Calculated properties

formula & space group & functional & result \\
\hline
ordered Cs0.5Na0.5ReO4 & #164 & DFT (r2SCAN) & energy spacing of the two uppermost valence bands 0.05 eV \\
Zn2Ga5 & C2/c & DFT (r2SCAN) & interband contribution to ε2 at 3 eV 11; interband contribution to ε2 at 5 eV 1.9 \\
TaCs6P4 & #186 & r2SCAN+rVV10 & net spin moment 0.08 μB/atom \\
AgCoPO4 & I-4 & r2SCAN+U & density of states effective mass for electrons 0.50 m_0; effective density of states at the conduction band edge at 300 K 8.8e+18 cm⁻³; spacing of the two lowest conduction bands in the spin channel of the CBM 1.27 eV; effective mass of holes 3.2 m_0; valence band DOS mass 2.7 m_0; effective valence band density of states (300 K) 1.1e+20 cm⁻³ \\
RbLiPr2S4 & Cmcm & r2SCAN+rVV10 shifted to the HSE06 gap & long-wavelength refractive index 2.24; high-frequency dielectric constant 5.03; optical constant n at 589 nm 2.37; long-wavelength Δn 0.052; birefringence (λ = 589 nm) 0.071; lowest photon energy with direct absorption coefficient α_dir ≥ 1 μm⁻¹ 3.04 eV \\
GaRh3Mg2 & #164 & DFT (r2SCAN) & mean atomic volume 14.1 Å^3/atom \\
Ir8Rh2V & #12 & DFT (r2SCAN) & average Bader charge of V 1.39 e; average Bader charge of Rh 0.09 e; average Bader charge of Ir -0.20 e \\
Al2Ta3 & #213 & DFT (r2SCAN) & color coordinate L* 80; a* value 0.00; color parameter b* 2; chroma (C*ab) 2 \\
ZnPt2Ni & #47 & DFT (r2SCAN) & E_form -0.36 eV atom⁻¹ \\
MgCo2O4 & Fd-3m & r2SCAN+U & bulk modulus 215 GPa \\
C18H14Cl2N2Pt & #15 & r2SCAN+rVV10 & average Bader volume of N 11.3 Å³; average Bader volume of H 6.1 Å³; average Bader volume of Pt 20.9 Å³; average Bader volume of C 10.8 Å³; average Bader volume of Cl 30.6 Å³ \\
Ir2LuK3O9 & #194 & DFT (r2SCAN) & net spin moment 0.00 μB/atom \\
Ba6AsP2N & P21/c & r2SCAN+rVV10 & mh* along b 0.87 m_0; effective hole mass parallel to a 1.1 m_0; hole effective mass perpendicular to the ab plane 12 m_0 \\
Cu3Zr2Mg & #164 & DFT (r2SCAN) & nearest-neighbour Mg–Cu distance 2.73 Å; nearest-neighbour Zr–Cu distance 2.74 Å \\
C10H9BrClNO2 & #4 & r2SCAN+rVV10 & pressure coefficient of the band gap dE_g/dP -94.6 meV/GPa; calculated slope of Eg versus the natural logarithm of volume 1.50 eV; calculated direct-gap volume deformation potential aV 1.50 eV; B 15.8 GPa \\
RhMnKCl6 & #149 & r2SCAN+U+rVV10 & magnetization 0.25 T \\
Sn3GaSr4 & #25 & DFT (r2SCAN) & elastic tensor component C11 73.7 GPa; elastic tensor component C12 19.8 GPa; elastic tensor component C13 18.4 GPa; elastic tensor component C22 68.3 GPa; elastic tensor component C23 17.8 GPa; elastic tensor component C33 69.4 GPa \\
SnAu6Y & #12 & DFT (r2SCAN) & elastic tensor component C11 166 GPa; elastic tensor component C12 102 GPa; elastic tensor component C13 99.8 GPa; elastic tensor component C22 110 GPa; elastic tensor component C23 98.5 GPa; elastic tensor component C33 146 GPa \\
C6H6Li2O6 & C2/m & hybrid DFT (HSE06) & calculated Eg 2.41 eV \\
Na3H2F & C2/c & DFT (r2SCAN) & mean atomic volume 13.1 Å^3/atom \\
Au2IrSc & #123 & DFT (r2SCAN) & calculated Eg 0.00 eV \\
Au15Ca2Sb2 & #166 & DFT (r2SCAN) & average Bader charge of Ca 1.52 e; average Bader charge of Au -0.25 e; average Bader charge of Sb 0.32 e \\
Rh4MgSc2Y & #166 & DFT (r2SCAN) & real part ε1 of the complex permittivity for 633 nm light -6.0; ε″(633 nm) 12 \\
Be3Cd4Si3O12Te & #218 & r2SCAN shifted to the HSE06 gap & lowest photon energy with direct absorption coefficient α_dir ≥ 10 μm⁻¹ 4.85 eV; direct absorption coefficient at 589 nm 0.00 per μm; maximum theoretical PV efficiency for a 0.5-micrometer-thick absorber (direct absorption only) 0.0 % \\